Compound & Symmetry & Functional & Fraction of incident solar radiation absorbed by a flat surface [%] & Localised surface plasmon Q factor (−ε$_1$/ε$_2$) for 633 nm light & Reflectance at 633 nm [%] & Daylight transmittance at a film thickness of 10 nm [%] & Variation of reflectance R with polarisation at 633 nm [points] & Imaginary part of the interband dielectric function averaged over 800–2500 nm \\
\hline
Zr2Ag & I4/mmm & DFT (r2SCAN) & 41 & 0.00 & 58 & 18 & 1 & 34.1 \\